DFT results

r2SCAN ΔSCF on r2SCAN+rVV10 geometries predicts that a surface W atom (bonded to 10 W, and to F of the adsorbate; level with the adsorbate-free surface's top heavy atom; one of 3 alike) beside reacted HF (split into F (on W) and H (on W)) on bare W(110) (coverage 0.88 per nm²) (remark: its lab check passed, but had no case like this; other products may be lower) has a W 4f7/2 core-level binding energy relative to E_F (calibrated against one experimental peak) of 31.34 eV, a W 4f7/2 core-level shift with respect to the substrate line of -0.05 eV, an initial-state contribution to the substrate-referenced tungsten 4f7/2 binding-energy shift of 0.16 eV and a final-state term of ΔE_B(W 4f7/2) relative to the substrate peak of -0.21 eV.